First-principles data

Q: What does ωB97X-D3(BJ) give for gaseous IrMeF2⁻ (doublet, anion of: difluoro(methyl)iridium)?
A: The Ir-C distance is 1.999 Å, the Ir-F distance (center to ligand) is 1.959 Å, the smallest C-Ir-F angle is 92 degrees, the largest C-Ir-F angle is 93 degrees and the F-Ir-F angle is 175 degrees.

Q: What does ωB97X-D3(BJ) give for the gas-phase protolysis IrCp(CO)2 + N2H4 → Ir(NH2NH)(CO)2 + CpH?
A: The Ir-C distance (reacting bond in the first reactant) is 2.24 Å, the Ir-C Mayer bond order (reacting bond in the first reactant) is 1.81, the Hirshfeld charge on the Ir in the first reactant is 0.04 e, the H-N distance (reacting bond in the second reactant) is 1.02 Å and the H-N Mayer bond order (reacting bond in the second reactant) is 0.99.